DFT results

compound & symmetry & case & method & remark & result & measured \\
\hline
K2HfNbO6 & Fm-3m & - & MS0 & - & V/N 13.5 Å³/atom & - \\
In3GaAl2As6 & Pmm2 & - & evGW@r2SCAN & - & theoretical bandgap energy 1.28 eV & - \\
CdI2-type VI2 & P-3m1 & -1.5% uniaxial strain along [1-100] & r2SCAN+D3(BJ) & - & lowest optical phonon frequency at Γ (imaginary shown as negative) 90.18 cm^-1 & - \\
ErFe2Si2 & I4/mmm & under biaxial strain of -2% in the (001) plane & PBEsol+DMFT & 4f levels left out & theoretical bandgap energy 0.00 eV & - \\
delafossite CuAlO2 & R-3m & -1% biaxial strain in the (11-20) plane & DFT-HSE06 & - & theoretical bandgap energy 3.62 eV & - \\
PtB & C2/m & - & DFT (LDA) & - & electronic density of states near the Fermi level (within about 0.4 eV) 0.259 states/eV per atom & - \\
MgNi2In & P6_3/mmc & - & DFT-PBEsol & - & bulk modulus B 115 GPa & - \\
Zn2AsBr & I-42d & - & DFT-r2SCAN & - & static εr 13.6 & - \\
V6CuAg3 & Amm2 & - & N12 & - & V/N 14.2 Å³/atom & - \\
Ga7N3Sb2As2 & P1 & - & PET-OMat-S (machine-learned potential) & - & polycrystalline shear modulus in the Voigt-Reuss-Hill approximation 45.80 GPa; aggregate Young's modulus Y (VRH) 114.9 GPa; frequency of the highest optical mode at Γ in the computed cell 495.0 cm^-1; mixing energy relative to Ga7N3As4 and Ga7N3Sb4 in the R3 structure 16.53 meV per atom; Hill-averaged Poisson ratio 0.254; isotropic aggregate VP 4.901 km/s & - \\
K2NiF2Br2 & C2/m & - & GW (G₀W₀@r2SCAN) & - & theoretical bandgap energy 5.22 eV & - \\
ScCu4Ga & F-43m & - & rev-vdW-DF2 & - & theoretical bandgap energy 0.00 eV & - \\
Nb2IrCo3 & R-3m & - & WC & - & electronic density of states near the Fermi level (within about 0.2 eV) 1.559 states/eV per atom & - \\
Sn2Ge2S3Se & Cm & - & DFT-PBEsol & - & lowest optical phonon frequency at Γ (imaginary shown as negative) 58.29 cm^-1 & - \\
GaAlAs2 & R3m & - & DFT-HSE06 & - & lowest optical phonon frequency at Γ (imaginary shown as negative) 56.55 cm^-1 & - \\
CaLaIr & P3m1 & cell parameters taken from SrLaIr & DFT-PBEsol & - & lowest optical phonon frequency at Γ (imaginary shown as negative) 85.25 cm^-1 & - \\
Ru2CoNi2 & C2/m & - & DFT-r2SCAN & doubtful & frequency of the highest optical mode at Γ in the computed cell 275.4 cm^-1; mixing energy relative to Ru2Co3 and Ru2Ni3 in the R-3m structure 2.584 meV per atom & - \\
MgGeO2 & P6_3mc & - & DSH & - & theoretical minimum direct band gap 3.197 eV & - \\
ZrTaC & R3m & - & DFT-PBEsol & - & (ρλ)_avg over directions 10.55 10⁻¹⁶ Ω m²; ab-plane ρ × λ 12.38 10⁻¹⁶ Ω m²; c-axis resistivity–mean free path product 8.153 10⁻¹⁶ Ω m²; Hill-averaged Poisson ratio 0.374; isotropic aggregate VP 4.909 km/s; polycrystalline transverse sound velocity 2.203 km/s & - \\
CoAuBi3 & P2_1/m & under biaxial strain of +1% in the (001) plane & DFT-PBEsol & - & V/N 24.0 Å³/atom & - \\
VIr3Al2 & P4/mmm & - & DFT-HSE06 & - & theoretical bandgap energy 0.00 eV & - \\
Li2RaGeSe4 & I-42m & +1.6% biaxial strain parallel to (001), zero out-of-plane strain & DFT-PBEsol & - & E_strain 3.669 meV per atom; average in-plane stress (σxx + σyy)/2 (tensile > 0) 1.356 GPa & - \\
RbInO2 & R-3m & - & TASK & - & theoretical bandgap energy 3.86 eV & - \\
SnSb4Te7 & P-3m1 & - & OFR2 & - & theoretical bandgap energy 0.24 eV & - \\
Al2PSb & R3m & at a pressure of 2 GPa & PET-MAD-S 1.6+D3(BJ) (machine-learned potential) & - & lattice thermal conductivity at 300 K, averaged over x, y and z 34.14 W/mK; κ_lat ⊥ c at 300 K 36.55 W/mK; κph ∥ c at 300 K 29.34 W/mK; isotropic average of the lattice thermal conductivity tensor at 300 K in the absence of isotopic disorder 34.71 W/mK & - \\
Ag2GaAlO4 & Pmma & - & BLYP+D3 & - & V/N 12.0 Å³/atom & - \\
HfPdAgAl & F-43m & cell parameters taken from HfPdAgIn & DFT (LDA) & - & electronic density of states near the Fermi level (within about 0.2 eV) 0.439 states/eV per atom; Fermi velocity averaged over the Fermi surface 5.177 10⁵ m/s & - \\
Cu3Au-type VPt3 & - & uniaxial [001] strain of -3% & DFT-r2SCAN & - & net magnetic moment μ 0.34 μ_B/atom & unstrained VPt3 (Cu3Au type, Pm-3m): saturation moment per atom = 0.0253 μB (atomically ordered) \\
CaO2 & Immm & - & r2SCAN-L & - & V/N 12.7 Å³/atom & - \\
Hg2GeTe4 & I-4 & +3.38% shear strain between [001] and [100] & DFT-PBEsol & - & lowest optical phonon frequency at Γ (imaginary shown as negative) 33.66 cm^-1 & - \\
TiNbV4 & F-43m & - & DFT-PBEsol & - & bulk modulus B 179 GPa & - \\
PtPd2In3 & P4/mmm & - & r2SCAN+SOC & - & V/N 17.5 Å³/atom & - \\